ordered Hf0.25Ti0.75O2 [Cmmm] (+2% uniaxial strain along [100]) was studied in DFT-HSE06, where its calculated Eg equals 3.42 eV.
LiFeP [P4/nmm] (+3% uniaxial strain along [001]) was studied in vdW-DF2, where its average DOS within approximately ±0.2 eV of the Fermi level equals 0.591 states/eV per atom, its energy relative to the unstrained structure equals 3.618 meV/atom and its stress along the uniaxial loading direction (positive for tension) equals 2.795 GPa.